Formula  Space group  Case  Functional  Electron affinity [eV]
Na3Li3Sb2  P3m1  (11-20) surface, 12.7 Å film  PBE+D3  2.80
LiSiNO  Pca21  (100) surface, 13.1 Å film  HSE06@PBE  1.93
WSeTe  Pm  sheet, 1 layer  HSE06@PBE  3.26
Ga5PAs2Sb2 (11-20) surface  R3m  6.2 Å slab  GGA-PBEsol  4.81
Al6SbP2As3 (10-10) surface  P31m  18.1 Å slab  GGA-PBEsol  3.92
alpha-TiNBr  Pmmn  sheet, 1 layer  r2SCAN+rVV10  5.67
InSe  -  2D sheet  GGA-PBEsol  4.36
ZrSiC2  P63mc  (11-20) surface, 6.7 Å film  GGA-PBEsol  2.81
SnSe2  -  neutral Se-on-Sn antisite in a sheet, 36-atom cell  PBE+D3(BJ)  5.27
GaAl2Sb3 (11-20) surface  P3m1  4.3 Å slab  GGA-PBEsol  3.77
LiBiCl4  C2/m  2D sheet, 1-layer-thick film  r2SCAN+rVV10  4.46
Na4SSe (101) surface  P4/mmm  15.3 Å slab  r²SCAN  1.35